- cadmium ferrite [I4₁/amd, #141], Al substituting for Fe, 1 in every 8 substituted: LDA (remark: doubtful: the moment doesn't fit the electron count, so bands are partly filled on this k-mesh) total spin moment per cell 4.858 Bohr magnetons, maximum local spin moment 3.657 Bohr magnetons
- SnBaGe₂ [Cmcm, #63]: PBE (remark: doubtful) density of states at the Fermi energy 0.348 states/eV per atom
- valentinite (antimony(III) oxide), (001) surface plane, 5.4 Å thin film: PBEsol+D3(BJ) ionisation energy 5.87 eV
- sodium thioarsenate(001) slab [P-42₁c, #114], 10.8 Å thin film: PBEsol ionisation energy 5.97 eV
- tungsten tetraboride [Immm, #71], neutral W vacancy, biaxially strained by +1.5% in the (001) plane, cell of 40 atoms: PBEsol DOS within ~0.4 eV of E_F 0.191 states/eV per atom
- LaCu2 [P6/mmm], (11-20) surface, 6.4 Å film: PBE surface energy 1.32 J m-2
- Ag₅Na₃Se₄ [P-43m, #215]: PET-MAD-S 1.6 (machine-learned potential) G_VRH 10.91 GPa, E_Hill 30.24 GPa, maximum zone-centre phonon frequency ω_max of the modelled cell 207.5 cm⁻¹, mixing enthalpy with respect to Fm-3m Na₂Se and Fm-3m Ag₂Se -14.94 meV atom⁻¹, Poisson's ratio (Hill) 0.386, longitudinal sound velocity v_l (polycrystalline) 3.236 km s⁻¹
- MoCrCN(11-20) slab [P-6m2, #187], 4.2 Å thin film: PBEsol (remark: doubtful) surface energy 3.21 J m-2
- Zn₂MgO₃, (010) thin film, roughly 15 Å in thickness, a {110} face of the cubic parent, outermost zinc substituted with cadmium: LDA electron affinity 4.97 eV
- InAl3As4 [P-43m]: GFN1-xTB (tight binding) volume per atom 22.6 Å³/atom
- hexagonal-diamond germanium(11-20) slab, hydrogen-terminated film, 8.0 Å thick: HSEsol electron affinity 3.06 eV
- SnCdS₃(11-20) slab [R-3, #148], 9.9 Å thin film: PBE electron affinity 5.18 eV
- NbW2S3Se3 [Cm]: PBE+D3(BJ) average spacing between adjacent layers 6.095 Å
- InGaSbAs [P3m1], (11-20) surface, 8.7 Å film: CHGNet 0.3.0 (machine-learned potential) surface energy 0.16 J m-2
- Ga₆P₅As(100) slab [C2, #5], 11.8 Å thin film: PBE ionisation energy 5.23 eV
- gallium phosphate(110) slab [C222₁, #20], 4.8 Å thin film: PBE ionisation energy 8.10 eV
- ordered In₀.₅Al₀.₅As₀.₅Sb₀.₅ [R3m, #160], P substituting for As, 1 in every 7 substituted: r2SCAN DOS within ~0.4 eV of E_F 0.035 states/eV per atom
- ordered BaI₀.₂₅Cl₁.₇₅ [Pm, #6]: r2SCAN average ε_∞ 3.209, direction-averaged n(0) 1.791
- WSiC₂ [P3m1, #156], N substituting for C (next to 4 Si), 1 in every 16 substituted: rev-vdW-DF2 (remark: doubtful: it includes the strain energy of another functional's geometry) ΔE_sub -1.56 eV
- Nb2CN [Imm2], (100) surface, 4.5 Å film: PBEsol DOS within ~0.2 eV of E_F 0.801 states/eV per atom
- ordered In₀.₇₅Ga₀.₂₅Se [Cm, #8], freestanding sheet, number of layers: 2: r2SCAN+D3(BJ) computed E_g (direct) 1.462 eV
- NbTaC [P3m1, #156]: PET-OMat-S (machine-learned potential) c44 77.21 GPa
- molybdenum(110) slab, 8.9 Å thin film: CHGNet 0.3.0 (machine-learned potential) surface energy 1.93 J m-2; vs experiment: Mo (bcc, Im-3m): mean surface energy = 2.2 J/m²
- Sn₂MgBr₆ [P-31m, #162], neutral Mg-on-Sn antisite defect, supercell size: 27 atoms, reference: pure elements: SevenNet-l3i5+D3(BJ) (machine-learned potential) energy of formation -1.90 eV
- L12 NiPt3 [Pm-3m], neutral Ni vacancy, 32-atom cell: r2SCAN DOS within ~0.4 eV of E_F 1.126 states/eV per atom, spin polarisation of the electronic states near the Fermi level -37.33 %, total spin moment per cell 10.82 Bohr magnetons, maximum local spin moment 1.057 Bohr magnetons
- BGaAlSb₃(11-20) slab [P3m1, #156], 8.3 Å thin film: PBEsol ionisation energy 4.70 eV
- Ti₂GeO₆ [C2, #5]: PBEsol (remark: doubtful: the cell and its end members may not have kept one structure) mixing enthalpy with respect to P3221 TiO₂ and P3221 GeO₂ 2.981 meV atom⁻¹
- BaEuO2 [P4/mmm]: PBE+D4+U maximum local spin moment 6.728 Bohr magnetons
- Hf4Se4Te3S [P3m1], sheet, 1 layer: optB88-vdW (remark: doubtful) electron affinity 5.04 eV
- Ga₃In₃Sb₂As₄(010) slab [Cm, #8], 19.2 Å thin film: r2SCAN electron affinity 4.19 eV
- Sb₂SeSTe [P2/m, #10]: PBE+D3(BJ) lattice parameter along the a axis 7.037 Å, cell length b 4.063 Å, cell parameter along the c axis 9.753 Å
- ordered In₀.₄Al₀.₆As [Cm, #8], neutral As-on-Al antisite defect (site 3 of 3), periodic cell with 30 atoms: r2SCAN mean outward relaxation of the nearest neighbours around the defect 0.139 Å, largest host-atom relaxation distance 0.177 Å